Calculated properties

Calculations on TlCr2PaO8 (space group C2/m) with r2SCAN yield a magnetisation of 0.11 T.